- [Y(C10H12N2O8)(H2O)2]- (solvent: water), dodecahedral, singlet, ligand bound by 2 amine N and 4 carboxyl O; ligand, in any protonation state: ethylenediaminetetraacetate: ωB97M-V/SMD//B3LYP-D4 with no outer waters lowest Wiberg bond order from Y to the ligand's carboxyl O 0.39, highest Wiberg bond order from Y to the ligand's carboxyl O 0.41, Wiberg bond order from Y to the ligand's amine N 0.24, Wiberg bond order from Y to water 0.28